DFT results

MgSm3Y2 (P4/mmm) by SevenNet-l3i5 (machine-learned potential) => G_Hill 13.43 GPa, polycrystalline Young's modulus (Hill) 36.30 GPa, single-crystal elastic constant C11 53.50 GPa, single-crystal elastic constant C12 28.99 GPa, single-crystal elastic constant C13 37.62 GPa, single-crystal elastic constant C33 51.84 GPa
HgAl4As4Se (R3m) by GGA-PBEsol => average volume per atom 23.8 A^3/atom
tetragonal CuIrMg4 (I422), at a pressure of 5 GPa by vdW-DF-cx => electronic density of states near the Fermi level (within about 0.2 eV) 0.218 states/eV per atom
hexagonal silver(I) fluoride (P63/mmc) by r²SCAN (remark: without LO-TO splitting) => top zone-centre optical mode 342 cm-1